First-principles data

[r2SCAN meta-GGA] PdAu5Zn6 [Immm]: atomic volume = 15.3 Å^3/atom
[r2SCAN meta-GGA] RbHgZnF6 [C2/m]: atomic volume = 17.2 Å^3/atom
[r2SCAN meta-GGA] La(SeO3)2 [P21/c]: atomic volume = 16.3 Å^3/atom
[r2SCAN meta-GGA] Ba8AgGa2 [C2/m]: atomic volume = 44.5 Å^3/atom
[r2SCAN+rVV10] PbInBr2F [Pmmn]: atomic volume = 28.7 Å^3/atom
[r2SCAN+rVV10] FrTaSiS5 [P-1]: atomic volume = 26.1 Å^3/atom
[r2SCAN meta-GGA] Na3NpV2S6 [C2/m]: atomic volume = 19.8 Å^3/atom
[r2SCAN meta-GGA] NbVB4 [Immm]: atomic volume = 8.6 Å^3/atom
[r2SCAN+rVV10] InTiPSe5 [C2/m]: atomic volume = 26.9 Å^3/atom
[r2SCAN meta-GGA] Ir3Ga4 [R-3m]: atomic volume = 15.1 Å^3/atom
[r2SCAN+rVV10] Ba2AgHfS5 [Cmc21]: atomic volume = 24.9 Å^3/atom
[r2SCAN meta-GGA] Hf2RuIn [P4/mmm]: atomic volume = 19.4 Å^3/atom
[r2SCAN meta-GGA] Ac2TeSF2 [P-3m1]: atomic volume = 24.0 Å^3/atom
[r2SCAN+U] Na4V2(PO4)3 [Cc]: atomic volume = 11.7 Å^3/atom
[r2SCAN meta-GGA] Mg8NiZn2 [C2/m]: atomic volume = 19.1 Å^3/atom
[r2SCAN meta-GGA] Ba2TiTaS6 [R-3m]: atomic volume = 23.3 Å^3/atom